Calculated properties

* LuHOSe (No. 11), (010) surface, 5.8 Å thick film: AM05 (remark: doubtful: it includes the strain energy of another functional's geometry) surface energy 0.78 J/m²
* Au<sub>6</sub>MgBa<sub>2</sub>Si (No. 166), (11-20) surface, 10.1 Å thick film: DFT-LDA (remark: doubtful: it includes the strain energy of another functional's geometry) surface energy 0.97 J/m²
* ZnCo<sub>4</sub> (No. 87), (110) surface, 11.8 Å thick film: DFT (PBEsol) surface energy 2.92 J/m²
* Al5S8 (F-43m), (001) surface, 9.8 Å film: r2SCAN meta-GGA surface energy 0.17 J/m²